Calculated properties

Task: estimate the r2SCAN result for Ba1 P2 Pd2 (P4/mmm, tetragonal).
Answer: shear modulus G 34 GPa and modulus of elasticity 86 GPa